Calculated properties

wurtzite AlN (P63mc), Ca on Al's site next to Zr on Al's site, charge +1, spin 1/2, about C1 symmetry, nucleus: N with 3 Al at 1.90 to 1.94 Å and 1 Ca at 2.19 Å, with the most spin / r2SCAN on HSE06 geometries (remark: in a test radical the isotropic part was over 25% off the all-electron value) / isotropic ¹⁴N hyperfine coupling a 42.8 MHz / axial ¹⁴N hyperfine coupling b (A∥ = a + 2b) 33.3 MHz